With r2SCAN+rVV10, we obtain for fcc Pt (111) deposited on hexagonal K<sub>3</sub>Sb (0001) a shortest distance across of 2.57 Å and an interface dipole of 4.52 eV.
Calculations on tetragonal Ta<sub>2</sub>Ni (101) deposited on orthorhombic SrN<sub>6</sub> (011) with r2SCAN+rVV10 yield a shortest distance across of 1.91 Å and an interface dipole of -0.346 eV.
With r2SCAN+rVV10, we obtain for orthorhombic Co<sub>2</sub>Si (001) deposited on cubic ZrO<sub>2</sub> (111) a shortest distance across of 1.82 Å and an interface dipole of 0.480 eV.
With r2SCAN+rVV10, we obtain for tetragonal FePt (100) deposited on hexagonal CuAlO<sub>2</sub> (10-10) a shortest distance across of 2.26 Å and an interface dipole of -0.276 eV.
Calculations on Fd-3m ZrMo2(100) on P-3m1 Ag2BaS2(0001) with r2SCAN+rVV10 yield a shortest distance across of 2.42 Å and an interface dipole of 0.00733 eV.
Calculations on cubic HfRu (111) deposited on rhombohedral Bi<sub>2</sub>Te<sub>3</sub> (0001) with r2SCAN+rVV10 yield a shortest distance across of 2.80 Å and an interface dipole of -0.202 eV.
Calculations on δ-Ni<sub>2</sub>Si (100) deposited on trigonal Te (10-10) with r2SCAN+rVV10 yield a shortest distance across of 2.46 Å and an interface dipole of -0.00129 eV.
Calculations on bcc K (110) deposited on rocksaline MgMoN<sub>2</sub> (10-12) with r2SCAN+rVV10 yield a shortest distance across of 2.57 Å and an interface dipole of -2.03 eV.
Calculations on P4/mmm TiAl(001) on P63/mmc MoS2(0001), fit 2 with r2SCAN+rVV10 yield a shortest distance across of 2.31 Å and an interface dipole of -0.400 eV.
Calculations on fcc Al (111) deposited on orthorhombic SrCaGe (001) with r2SCAN+rVV10 yield a shortest distance across of 2.50 Å and an interface dipole of 1.57 eV.
With r2SCAN+rVV10, we obtain for Fm-3m Au(110) on Fd-3m ZnCr2O4(110), fit 2 a shortest distance across of 2.29 Å and an interface dipole of 0.184 eV.
Calculations on Fd-3m ScNi2(110) on Pbcn AlTaO4(010) with r2SCAN+rVV10 yield a shortest distance across of 1.91 Å and an interface dipole of 0.756 eV.